Computed values

Pu2BiTl3Se6 (C2/m) was studied in r2SCAN+rVV10, where its electron effective mass in a direction tilted 2 degrees from the a axis equals 4.4 m₀, its m_e* at 2° from the ab-plane normal equals 29 m₀ and its b-axis electron effective mass equals 36 m₀.
PuBi2Tl3S6 (C2/m) was studied in r2SCAN+rVV10, where its electron m* at 6° relative to [10−1] equals 0.19 m₀, its b-axis electron effective mass equals 0.59 m₀ and its electron m* at 11° relative to [101] equals 0.76 m₀.
Sc2TlF7 (Cmmm) was studied in r2SCAN, where its effective electron mass in the c direction equals 1.4 m₀, its b-axis electron effective mass equals 3.6 m₀ and its effective electron mass in the a direction equals 9.3 m₀.
Within r2SCAN+rVV10, YSmO2Br2 (P4mm) is found to have an electron mass m* in the basal (ab) plane of 0.57 m₀ and an effective electron mass in the c direction of 1.1 m₀.